Simulation summary

- monoclinic SnPtS<sub>3</sub>Se (space group C2/m, monoclinic), neutral sulfur on the selenium site, vs. pure elements, 48 atoms/cell: r²SCAN+SOC (remark: doubtful: it includes the strain energy of another functional's geometry) E<sub>form</sub> 0.0 eV
- monoclinic magnesium zinc oxide MgZn<sub>7</sub>O<sub>8</sub> (space group Cm, monoclinic), neutral vacant oxygen site (site 8 of 8), vs. pure elements, 32 atoms/cell: rev-vdW-DF2 (remark: doubtful: it includes the strain energy of another functional's geometry) E<sub>form</sub> 3.9 eV
- tetragonal lanthanum iron cobalt boride LaFeCoB<sub>2</sub> (space group I-4m2, tetragonal), neutral vacant boron site, vs. pure elements, 25 atoms/cell: PET-OMat-S (machine-learned potential) E<sub>form</sub> 2.4 eV
- tetragonal manganese iron silicide MnFeSi<sub>2</sub> (space group P4/mmm, tetragonal), neutral manganese on the iron site, vs. pure elements, 32 atoms/cell: r²SCAN (remark: doubtful: the cells may be in different spin or electronic states, so their differences needn't come from the stated change) E<sub>form</sub> -0.1 eV
- Hf2ZrIrAu2Al3 (space group Amm2), neutral Hf-on-Al antisite (site 2 of 2), 36-atom cell, from the pure elements: vdW-DF-C09 (remark: doubtful: it includes the strain energy of another functional's geometry) E<sub>form</sub> 1.2 eV
- monoclinic Ga<sub>5</sub>AlAs<sub>5</sub>Sb (space group Pm, monoclinic), neutral gallium self-interstitial, vs. pure elements, 24 atoms/cell: r²SCAN (remark: doubtful) E<sub>form</sub> 2.8 eV
- monoclinic intermetallic PdZn<sub>3</sub> (space group C2/m, monoclinic), neutral vacant zinc site (site 3 of 3), 32-atom cell, Pd-rich growth conditions: GAM (remark: doubtful: it includes the strain energy of another functional's geometry) E<sub>form</sub> 0.9 eV
- monoclinic lanthanum scandium zirconium arsenide La<sub>2</sub>ScZrAs<sub>4</sub> (space group P2/m, monoclinic), neutral vacant zirconium site, vs. pure elements, 32 atoms/cell: r²SCAN E<sub>form</sub> 4.8 eV